DFT results

compound	space group	case	functional	remark	result	experimental value
distorted cubic TaN(100) without adsorbates	-	Cl atom (bonded to Al) of intact adsorbed AlCl3, 0.65 nm⁻² coverage	RPBE ΔSCF on r2SCAN+rVV10 geometries	not checked against measurements; the thin slab distorts; the surface is metastable, as it has a lower form; the slab is probably too thin, so it may be 0.4 eV off	Cl 2p3/2 XPS chemical shift referenced to Cl bonded to Al in the free AlCl3 molecule after addition of the adsorbate-free surface's work function -2.86 eV	-
diamond cubic Si	Fd-3m	Ta at a substitutional site (Ta_Si), minimum-energy configuration at every charge state	DD-r2SCAN	-	transition level ε(+/0) measured from the VBM 0.29 eV; linear pressure coefficient of ε(+1/0) − E_VBM 56 meV/GPa; ∂(E_CBM − ε(+1/0))/∂P -73 meV/GPa	Si (Fd-3m): defect level above the valence band = 0.58 eV (for Ta, donor)